DFT results

Within WC, Li3SbTe4 [Cmmm] (remark: doubtful: it includes the strain energy of another functional's geometry) is found to have a heat of formation of -0.53 eV atom⁻¹.
Within SG4, MgHg4Se2Te3 [I-4m2] is found to have a heat of formation of -0.25 eV atom⁻¹.